Calculated properties

compound  space group  system  method  remark  result
RhAl  Pm-3m  Si migration by the vacancy mechanism, starting from Si on Rh's site and a vacancy of Rh, whose lowest pair has Si moved to Al's site  RPBE on r2SCAN geometries  the same calculation in r2SCAN missed its lab check; an upper bound  activation energy of diffusion at a fixed vacancy concentration 2.52 eV
hydroxylated m-HfO2(-111) surface (OH coverage: 2.3 nm⁻² terminal, 2.3 nm⁻² bridging)  -  band of the bend of OH bonded to two Hf (the 2nd highest in wavenumber of 4 such; one mode per cell) at the reacting site after the step O-H* + SiCl4 → O-SiCl3* + HCl, 1.3 nm² cell  PBEsol  not checked against measurements; the product may have lower forms  infrared intensity (per cell, field normal to the surface) 0.4 km/mol
anatase TiO2 with 1 Y for Ti and 1 Sb for Ti in 16 formula units  -  lowest arrangement found, stress-free, space group C2, the ideal anatase cell's axes a ≤ b, single domain at 0 K and fixed strain  r2SCAN+rVV10 with PBEsol's Born charges and ε∞  this method missed its lab check; the cell is polar, so this may be a frozen ferroelectric's response  mean static permittivity 44.6; static permittivity along a 54.3; static permittivity along b 54.3; static permittivity along c 25.3
AlN (aluminium nitride)  -  Al-site Si complexed with an Al vacancy (SiAl–VAl), net spin 3 μB at charge +1 and 2 μB at charge 0  DD-r2SCAN  the spin is unsure  transition level above valence band (+1/0) 1.91 eV; transition level below conduction band (+1/0) 4.73 eV
the reaction CH3C(CH)CH3* → CH3C(C)CH3* + H* on Al-terminated D023-ZrAl3(110)  -  -  RPBE//rev-vdW-DF2  not checked against measurements  reaction energy (each species adsorbed separately) 0.59 eV
BN  F-43m  interstitial Cr, neutral, 1e20 defects/cm³  PBEsol (partly with r2SCAN force constants) + T-matrix and Boltzmann transport  the same calculation in r2SCAN missed its lab check; may not be converged in the phonon mesh; from a small supercell, whose images affect the defect strongly; rough, as a distortion around the defect is nearly unstable  lattice thermal conductivity at 300 K (free paths limited by boundaries to 20 nm) 47.2 W/(m K); lattice thermal conductivity at 300 K (free paths limited by boundaries to 100 nm) 90.9 W/(m K); lattice thermal conductivity at 300 K (free paths limited by boundaries to 1000 nm) 126 W/(m K)
amorphous In-Ga-Zn oxide (In:Ga:Zn = 2:3:1)  -  Ga atom (bonded to 4 O at 1.82 to 1.86 Å), defect-free, quenched sample 3  r2SCAN  such values missed their lab check; a learned potential made the glass  quadrupole coupling C_Q of ⁷¹Ga 10.1 MHz; field-gradient asymmetry η 0.47
cubic Y2O3  Ia-3  Zr on Y's site next to interstitial O, charge 0, spin 1/2, on the Y site with 6 O at a mean 2.28 Å, about C1 symmetry, nucleus: Y with 7 O at 2.24 to 2.48 Å, 2.3 Å from the atom with the most spin  HSE06  this charge is never the stable one  net spin on the atom (in its Voronoi cell) -0.006 electrons; net s spin on the atom (in its PAW sphere) -0.002 electrons; net p spin on the atom (in its PAW sphere) -0.003 electrons; net d spin on the atom (in its PAW sphere) -0.006 electrons; net f spin on the atom (in its PAW sphere) 0.001 electrons
clean (0001) surface of α-quartz SiO2, reconstructed into siloxane bridges  -  Cl atom (in Cl3Hf; bonded to Hf; Cl-Hf 2.37 Å) of the adsorbed product of the step HfCl4 → HfCl3* + Cl*, coverage 0.70 per nm²  HSE06 ΔSCF on r2SCAN+rVV10 geometries  not checked against measurements; the product may have lower forms  core-level Cl 2p3/2 binding-energy shift (relative to Cl bonded to Hf in gaseous HfCl4) -1.98 eV
silicon vacancy (V_Si) in the vicinity of the Si(001)-Al2O3 interface  -  8.6 Å into the Si from interface 1, the upper (001) face of Si against Al2O3, at a site bonded to 4 Si  HISS  one site in one model; a nearby site is lower; a lower state of another sort isn't counted; the same calculation in HSE06 missed its lab check  effective correlation energy U (charge +1) 0.70 eV
dissociation step *Al(C2H5)Cl → *AlCl + *C2H5 on the (110) facet of RuAl terminated by both Al and Ru  -  -  rev-vdW-DF2  this method missed its lab check; an earlier saddle may be higher  activation barrier from the adsorbed reactant 0.25 eV
an N vacancy near the interface of Si3N4 on the polar faces of Al0.25Ga0.75N  -  0.8 Å into the Al0.25Ga0.75N from interface 2, the N face, (000-1), of Al0.25Ga0.75N against Si3N4, total charge +2, reaction: H in the N vacancy → the vacancy + H on a nearby anion  HSE06 + transition-state theory with a kT/h prefactor  one path at one site in one model; not checked against measurements  log10 of the zero-point-corrected forward rate per second (at 125 °C) -10.4; log10 of the zero-point-corrected forward rate per second (at 400 °C) -0.7; log10 of the zero-point-corrected reverse rate per second (at 125 °C) -28.4; log10 of the zero-point-corrected reverse rate per second (at 400 °C) -11.3
otherwise H-covered Si(001)-(2×1) with SB steps (nonrebonded)  -  reaction BH2* + H* → BH* + H2(g) (elimination from an adsorbed fragment; the group's H leaves with the other site's H) at two neighbouring atoms of a step's edge (Si-BH2 and Si-H), 4.73 nm² cell  r2SCAN+rVV10  not checked against measurements; a spin crossing wasn't calculated  activation barrier 2.59 eV
gas-phase ligand exchange between RhCl(CO)2 and GeH4 to form RhH(CO)2 and GeH3Cl  -  -  CCSD(T)//ωB97X-D3(BJ)  not checked against measurements; its basis overbinds saddles with such heavy atoms, so the barrier is probably too low  transition-state enthalpy at 298 K (relative to the separated reactants, singlet path, step 1 of 2) -78.1 kJ/mol
amorphous In-Ga oxide (In:Ga = 1:5)  -  O atom (neighbours Ga at 1.75 Å (which has 4 O), Ga at 1.76 Å (4 O); 1.56 Å from the defect) at an O vacancy (charge +2; the missing O was bonded to 2 Ga; nearest metals Ga at 2.7 Å, Ga at 2.7 Å, Ga at 2.9 Å, Ga at 2.9 Å and Ga at 3.4 Å)  r2SCAN  not checked against measurements; a learned potential made the glass; includes a lasting rearrangement of the glass; without the cell's charged background, about 0.2 eV higher per unit of positive charge; with the core hole its sign may differ  initial-state O 1s binding-energy shift (relative to its element's mean in the defect-free film) -1.01 eV; initial-state O 1s binding-energy shift (relative to the same atom without the defect) -1.35 eV
La2Si2O7 with an amorphous structure  -  one H2O molecule  r2SCAN on r2SCAN+rVV10 geometries  not checked against measurements; a learned potential made the glass; for the intact gas, which may also react with the glass; in some cells what the saddle joins is unconfirmed, or the barrier is only a lower bound for its path, or a lower path may be missing, or counted from a lower form of the glass, or a lower site may be missing, or the energy may include a settling of the glass  barrier to diffusion (highest point of the easiest path through the glass, relative to the lowest site, median over 5 cells) 1.84 eV